Formula  Space group  Case  Method  Remark  Result
Sc8Te7Se5  Pm  -  PET-MAD-S 1.6 (machine-learned potential)  -  compression modulus 50 GPa
Ag1 Au2 Ca1 Zn2  No. 164  Li_Zn center, 1 in 12  r2SCAN+D3(BJ)-ATM  -  electronic density of states near the Fermi level (within about 0.4 eV) 0.350 states/eV per atom
Cd1 Mg3 O8 Zn4  No. 156  V_O^0 center (site 3 of 8), 48-atom cell  r²SCAN  -  average displacement of first-nearest-neighbor atoms away from the defect site -0.228 Å; largest displacement magnitude among host-lattice atoms 0.303 Å
(1 0 0)-oriented ordered Sb2Se1.5Te1.5 surface  No. 71  8.5 Å film  BLYP  doubtful  WF 4.32 eV
(0 0 1)-oriented Ga1 Mg8 surface  No. 139  4.4 Å film  SOGGA  -  electronic density of states near the Fermi level (within about 0.2 eV) 0.736 states/eV per atom
Ir1 Pt7  No. 225  V_Pt^0 center (next to 2 Ir and 10 Pt), 32-atom cell  HISS  -  electronic density of states near the Fermi level (within about 0.4 eV) 0.969 states/eV per atom
(1 0 0)-oriented Ni1 Pt3 surface  No. 139  3.8 Å film  r²SCAN  doubtful: it includes the strain energy of another functional's geometry  γ_surf 2.08 J m-2
Cu1 Ga2 Te4  No. 121  -  r²SCAN  -  volume 29.4 Å³ per atom
BiSb3Se4Te2  Cm  sheet, 1 layer  r2SCAN+D3(BJ)  -  E_vac − E_VBM 5.76 eV
Cu2HgGeS2Te2  Fmm2  (110) surface, 11.6 Å film  LDA  -  electron affinity (EA) 4.59 eV
GaBNP  C2/m  sheet, 5 layers  r2SCAN+D3(BJ)  -  electron affinity (EA) 3.97 eV
Cr1 Mn1 Ru1 Sb1  No. 216  Mn_Sb^0 center, 32-atom cell  PBEsol+DMFT  -  long-time d-shell moment in the paramagnet (maximum over sites) 3.918 μB; maximum equal-time d-shell moment 4.025 μB
monoclinic ZrO2  -  Rh_Zr center, 1 in 8  PBEsol+SOC  doubtful  net spin magnetisation per cell 0.858 μB; largest single-site spin moment (m_max) 0.478 μB; maximum absolute m_orb over all atomic sites 0.032 μB
Al1 As6 Ga7 In4 P6  No. 1  -  r²SCAN  -  volume 23.3 Å³ per atom
Co3 Ir1 Nb2  No. 194  -  HSE  -  calculated bandgap 0.00 eV
tetragonal zircon BiVO4  I41/amd  (100) surface, 11.0 Å film  HSE  -  average nearest-neighbor distance 1.794 Å; film thickness (nucleus to nucleus) 9.836 Å; separation of the closest pair of atoms 1.643 Å